Simulation summary

| formula | symmetry | theory | remark | mixing enthalpy with respect to Fm-3m LaPo and Fm-3m LaTe [meV atom⁻¹] |
|---|---|---|---|---|
| La4Po3Te | Pm-3m | WC | doubtful: it includes the strain energy of another functional's geometry | 5.811 |
| La2PoTe | P4/mmm | RPA@r2SCAN | - | 8.366 |